amorphous Ga2O3, O atom (bonded to 3 Ga at 1.89 to 1.97 Å), defect-free, quenched sample 7
functional: HSE06 on r2SCAN geometries
remark: such values missed their lab check; a learned potential made the glass
quadrupole coupling C_Q of ¹⁷O: -6.06 MHz

cubic zinc telluride, C substituting for Zn, neutral
functional: PBEsol
remark: from a small supercell, whose images affect the defect strongly
on-site force constant of C (in any direction): 6.4 eV/Å²

ring adsorbate cyclo[CH2CH2CHCHCHCHCHCH] on η2-CuAl(001) (Al/Cu-terminated, b < c < a)
functional: rev-vdW-DF2
shortest bond from adsorbate C to surface Al: 2.04 Å
longest C-C bond length within the adsorbate: 1.54 Å

3C-silicon carbide (F-43m), Be substituting for Si, 3C polytype, charge -1, spin 1/2, about C3v symmetry, nucleus: C with 3 Si at 1.86 Å, with the most spin
functional: r2SCAN on HSE06 geometries
remark: in a test radical the isotropic part was over 25% off the all-electron value
isotropic ¹³C hyperfine coupling a: 113 MHz
axial ¹³C hyperfine coupling b (A∥ = a + 2b): 52.8 MHz

Si3H8 on Ru/Si-terminated CsCl-type RuSi(110) precovered with 7.2 Cl atoms per square nanometre, 0.97 nm² cell
functional: rev-vdW-DF2
remark: this method missed its lab check on clean surfaces; the surface itself rearranges; the layer rearranges into a higher form than its reference, and a lower one may exist; it may split as it lands
adsorption energy (negative if bound): -2.20 eV

HfSiO4 (I41/amd), Fe on Si's site, with the pure elements as reservoirs
functional: r2SCAN with HSE06 band edges
remark: not checked against measurements
formation energy with Fermi level in mid gap: 5.13 eV
most stable charge with Fermi level in mid gap: -1 e

amorphous 1:3:6 indium-gallium-zinc oxide, Zn atom (bonded to 4 O; to 3 O without the defect; 2.73 Å from the defect) at interstitial H (charge -1; as a hydroxyl; nearest metals Ga at 2.3 Å, Zn at 2.3 Å, Zn at 2.6 Å, Zn at 2.7 Å and Zn at 2.8 Å)
functional: r2SCAN
remark: such values missed their lab check; a learned potential made the glass; metals trap two of the electrons, and in HSE06 such forms are almost never as stable as charge +1
quadrupole coupling C_Q of ⁶⁷Zn: -30.7 MHz
field-gradient asymmetry η: 0.19

uncovered Ti(0001) surface, reaction WF6 → WF5* + F* (dissociative adsorption), 1.19 nm² cell
functional: RPBE//r2SCAN+rVV10
remark: not checked against measurements; its electronic state is in doubt; may bind too weakly, as it quenches the slab's magnetism in r2SCAN+rVV10; r2SCAN+rVV10's magnetism here may be an artefact
adsorption energy before reaction (negative if bound): -1.46 eV

amorphous In-Ga-Zn oxide (In:Ga:Zn = 10:1:1), O atom (bonded to 2 In and 1 Ga; 3.57 Å from the defect) at an O vacancy with one H 2.5 Å away (charge -1; as H on metal; the missing O was bonded to 3 In and 1 Ga; the metals nearest to the vacant site are Ga at 1.6 Å, In at 2.1 Å, In at 2.2 Å, In at 2.4 Å and In at 3.6 Å)
functional: r2SCAN
remark: such values missed their lab check; a learned potential made the glass; the structure isn't a minimum in HSE06; metals trap two of the electrons, and in HSE06 such forms are almost never as stable as charge +1
quadrupole coupling C_Q of ¹⁷O: -4.97 MHz
field-gradient asymmetry η: 0.62

alpha-Al2O3 (R-3c), Mg on Al's site next to N on O's site, charge +1, spin 1/2, about C1 symmetry, nucleus: Al with 5 O at 1.86 to 1.96 Å and 1 N at 2.06 Å, 2.06 Å from the atom with the most spin
functional: HSE06
remark: the isotropic part lacks core polarization
principal ²⁷Al hyperfine value (smallest in size): -14.4 MHz
principal ²⁷Al hyperfine value (middle in size): -18.1 MHz
principal ²⁷Al hyperfine value (largest in size): -18.5 MHz

Mo3Si (Pm-3n), Bi migration by the vacancy mechanism, on Mo's site, paired with a vacancy of Mo
functional: r2SCAN
Bader charge of Bi (at the transition state): -0.08 e
magnetic moment of Bi (at the transition state): 0 μB
relaxation volume (at the transition state): 9.4 Å³
shortest Bi-Mo distance (at the transition state): 2.64 Å
shortest Bi-Si distance (at the transition state): 2.77 Å

α-cristobalite SiO2 (101) with a trimethylsiloxy grafting density of 2.4 nm⁻² and a surface OH density of 2.4 nm⁻², C atom (in C10H10Ni; bonded to H, 2 C and Ni; one of 8 alike) of reacted NiCp2 (turned into C11H13Ni (with CH3 from the slab, on Si)), coverage 0.61 per nm²
functional: PBEsol ΔSCF on r2SCAN+rVV10 geometries
remark: not checked against measurements; one of several forms of this termination; other products may be lower
core-level C 1s binding-energy shift (relative to C bonded to 4 H in gaseous CH4): -1.88 eV